Formula; System; Theory; Remark; Lower bound on log10 of the uptake rate on hydrogen-terminated silicon relative to SiOCH at 250 °C; Lower bound on log10 of the uptake rate on hydrogen-terminated silicon relative to SiOCH at 400 °C; Lower bound on log10 of the uptake rate on hydrogen-terminated silicon relative to SiOCH at 550 °C; Upper bound on log₁₀[r_uptake(H-terminated Si)/r_uptake(SiOCH)] at T = 250 °C; Upper bound on log₁₀[r_uptake(H-terminated Si)/r_uptake(SiOCH)] at T = 400 °C; Upper bound on log₁₀[r_uptake(H-terminated Si)/r_uptake(SiOCH)] at T = 550 °C
Si(100)-(2×1), with one H on each dimer atom versus methylated amorphous SiO2 (a model of SiOCH), with 2.8 Si-CH3 and 1.4 OH per nm²; initial uptake of Si2Cl6 with no inhibitor, precursor at 10 Pa; transition-state theory on optB88-vdW//r2SCAN+rVV10 (no better than guessing on published processes); "r2SCAN+rVV10 missed its lab check on sticking probabilities; first steps on ideal surfaces, not a film's selectivity; one patch of a glass that a learned potential made; the limits are for a further step that takes 1 s or no time; the slab may have a lower form; this approach missed its lab check on selectivity"; -8.2; -6.1; -4.7; -4.9; -3.5; -2.6